Simulation summary

## lutetium copper lead selenide (LuCuPbSe3) (Cmcm), substitutional hafnium on the lutetium site (Hf_{Lu}), substitution level 1/6
DFT-PBEsol results
computed largest energy gap near the Fermi level: 0.679 eV
computed E_LUMO − E_HOMO: 0.000 eV

## RbNa2TaSe4 (I-42m), As substituting for Se, 1 in 16
DFT-r2SCAN results
computed largest energy gap near the Fermi level: 1.488 eV
computed E_LUMO − E_HOMO: 0.444 eV

## rubidium scandium bromide (Rb3ScBr6) (R-3)
DFT-HSE06 results
computed largest energy gap near the Fermi level: 4.901 eV
computed E_LUMO − E_HOMO: 4.901 eV

## sodium lithium telluride (NaLiTe) (P-62m), substitutional bismuth on the tellurium site (Bi_{Te}) (next to 6 Li and 3 Na), 5.56% Bi doping
DD-RSH-CAM results
remark: doubtful: the k-mesh, or the interpolation on it, may be too coarse
computed largest energy gap near the Fermi level: 2.005 eV

## barium uranium copper sulfide (Ba2UCu2S5) (C2/m), neutral missing copper atom (v_{Cu}), 30 atoms/cell
HISS results
remark: doubtful
computed largest energy gap near the Fermi level: 0.844 eV

## pyroxene-type BiGaO3, substitutional arsenic on the gallium site (As_{Ga}), 25% As doping
DFT (LDA) results
computed largest energy gap near the Fermi level: 2.526 eV
computed E_LUMO − E_HOMO: 2.526 eV

## Cu2ZnSiS4 (Pmn21), Cr substituting for Si, 1 in 4
DFT-PBEsol results
remark: doubtful
computed largest energy gap near the Fermi level: 0.440 eV
experiment: undoped Cu2ZnSiS4 (orthorhombic, wurtzite-derived, Pmn21): band gap 3.04 eV

## CaB2SiO6 (R-3), substitutional gallium on the boron site (Ga_{B}), 12.5% Ga doping
DFT-r2SCAN results
computed largest energy gap near the Fermi level: 5.822 eV
computed E_LUMO − E_HOMO: 5.822 eV